Formula; Space group; Case; Functional; Remark; Result
CH3C(O)O* + O* → CH2C(O)O* + OH* step on the (111) surface of Pt; -; -; r2SCAN+rVV10//rev-vdW-DF2; not checked against measurements; reaction energy (each species adsorbed separately) 0.55 eV
reaction Ru(EtCp)(dmpd)(g) + 38/3 O3(g) → Ru(s) + 14 CO2(g) + 10 H2O(g); -; dmpd: 2,4-dimethylpentadienyl; RPBE//rev-vdW-DF2; this method missed its lab check, putting depositions too far uphill; "electronic reaction energy -96.33 eV; reaction free energy with each gas at 1 bar (200 °C) -102.76 eV; reaction free energy with each gas at 1 bar (300 °C) -104.21 eV; reaction free energy with each gas at 1 bar (400 °C) -105.63 eV"
gas-phase WO(CH3)F3 + Al(CH3)3 ligand-exchange product complex before dissociation into WO(CH3)2F2 and Al(CH3)2F; -; singlet state; ωB97M-V//ωB97X-D3(BJ) (ωB97X-V for some structures); not checked against measurements; enthalpy at 298 K relative to the separated reactants -169.5 kJ/mol
clean GaAs(110) surface; -; "surface Ga atom (bonded to 3 As, and to Cl of the adsorbate; 0.2 Å below the adsorbate-free surface's top heavy atom) beside reacted Cl2 (split into Cl (on As) and Cl (on Ga)), adsorbed at a surface density of 0.74 × 10¹⁴ per cm²"; HSE06 ΔSCF on r2SCAN+rVV10 geometries; "its lab check passed, but had no case like this; other products may be lower"; core-level Ga 2p3/2 binding-energy shift (relative to the substrate's own line) 0.15 eV
aqueous-phase scission of the germanium–oxygen bond in Ge(OH)F2-OGe(OH)3 (a molecular model for GeO2) by the HF2⁻ ion; -; 3 extra explicit H2O, [etchant] = 1 M, associative pathway; r2SCAN-D4/SMD//B3LYP-D4; this method missed its lab check; "Gibbs energy of the first intermediate relative to the separated reactants (adduct, 25 °C) -25.7 kJ/mol; Gibbs energy of the second transition state relative to the separated reactants (Ge-F forms and H transfer, 25 °C) -16.9 kJ/mol; Gibbs energy of the second intermediate relative to the separated reactants (adduct, 25 °C) -49.4 kJ/mol; Gibbs energy of the third transition state relative to the separated reactants (Ge-O breaks, 25 °C) -27.7 kJ/mol; Gibbs energy of the third intermediate relative to the separated reactants (adduct, 25 °C) -50.3 kJ/mol"
adsorbed H2 on Al-terminated RuAl(100) carrying 5.6 pre-adsorbed Cl per nm²; -; periodic surface cell of 1.07 square nanometres; r2SCAN+rVV10//rev-vdW-DF2; "the same calculation in rev-vdW-DF2 missed its lab check on clean surfaces; the search may have missed a lower arrangement of the layer"; "adsorption energy (negative if bound) -0.28 eV; change in adsorption energy from the clean surface (positive if weaker) -0.23 eV"
Ag_Al substitution at the Σ3 (111)[1-10] STGB in CsCl-type NiAl; -; GB solute coverage = 1.76 atoms nm⁻²; DFT (PBEsol); not checked against measurements; segregation energy from the same sort of site in bulk NiAl (negative if bound) (most stable site) -0.33 eV
substitutional C on the Si site with added H near the SiO2/4H-SiC{0001} interface; -; at a depth of 3.8 Å in 4H-SiC, measured from interface 2 between its C face (000-1) and SiO2; HISS; "one site in one model; shallow levels aren't counted; the passivant doesn't stay bonded at the defect"; "stable charge with the Fermi level at the VBM of 4H-SiC 1 e; stable charge with the Fermi level at the CBM of 4H-SiC -1 e"
substitutional fluorine impurity (F_O) in an amorphous oxide of In and Ga in the atomic ratio 3:1; -; -; DD-PBE0; "a learned potential made the glass; not checked against measurements; the sites that gave a value needn't be typical; some of the neutral vacancies are shallow in r2SCAN, and may ionise in a larger cell"; standard deviation over sites of the Fermi level, counted upwards from the conduction band minimum, at which the ion takes two electrons and parts into a neutral O vacancy and a distant ion (charge +1) 0.20 eV
Fe_Te in free-standing monolayer 2H-MoTe2; -; -; HSE06 hybrid DFT; -; "most stable charge with Fermi level in mid gap 0.00 e; highest stable charge 1 e; lowest stable charge -1 e"
transformation of Cl2 plus SiH(SiH3)3 into HCl plus SiCl(SiH3)3 under aqueous conditions; -; 1 M in pure H2O, no dissociation, no explicit solvent waters; ωB97M-V/SMD//B3LYP-D4; checked against only a few measurements; "Gibbs energy of reaction at 25 °C -266.9 kJ/mol; electronic energy of reaction -270.0 kJ/mol"
monoclinic (P21/c) Hf0.5Zr0.5O2 with Se on 6.25% of the anion sites; -; stress-free, one quasi-random Hf16Zr16O60Se4 cell; DFT-LDA; not checked against measurements; "shortest edge of the pseudocubic cell 5.156 Å; middle edge of the pseudocubic cell 5.196 Å; longest edge of the pseudocubic cell 5.246 Å"
O-substituted TiN(100) (1.4 O per nm² on N sites), initially bare; -; recoil ejection of O from the surface, PKA: O with 5 O–Ti bonds to the surface, depth from topmost atom: 0.14 Å, E_PKA = 8.929 eV, direction: outward normal, cell: 0.71 nm², temperature: 0 K, one trajectory; r2SCAN molecular dynamics; -; "gain in potential energy (at 55.32 fs) 7.69 eV; gain in potential energy (at 71.9 fs) 7.67 eV"
β-Ga2O3; C2/m; Ge on Ga's site next to N on O's site, charge +1, spin 1/2, on the Ga site with 4 O at a mean 1.84 Å and the O site with 3 Ga at a mean 1.87 Å, about C1 symmetry, nucleus: Ga with 3 O at 1.83 to 1.86 Å and 1 N at 1.91 Å, 1.91 Å from the atom with the most spin; HSE06 hybrid DFT; the isotropic part lacks core polarization; "principal ⁶⁹Ga hyperfine value (smallest in size) -98.5 MHz; principal ⁶⁹Ga hyperfine value (middle in size) -103 MHz; principal ⁶⁹Ga hyperfine value (largest in size) -107 MHz"
bare Nb(110); -; ordered monolayer of the amine C8H19N (R-NH2 → RNH2*, R = octyl), 5.21 molecules per nm², 2 per cell; BEEF-vdW on rev-vdW-DF2 geometries; not checked against measurements; "reaction energy per molecule (from the uncoated surface and the gas, negative if favourable) -1.02 eV; work function of the uncoated surface 4.68 eV"
CoAl; Pm-3m; in uniaxial strain normal to (100), lateral lattice held; DFT (PBEsol); past the first instability in r2SCAN; "true tensile stress (at 48% tensile strain) 39.3 GPa; true tensile stress (at 51% tensile strain) 39.8 GPa; true tensile stress (at 54% tensile strain) 40.0 GPa; true tensile stress (at 57% tensile strain) 40.1 GPa; true tensile stress (at 60% tensile strain) 39.9 GPa; true tensile stress (at 63% tensile strain) 39.6 GPa"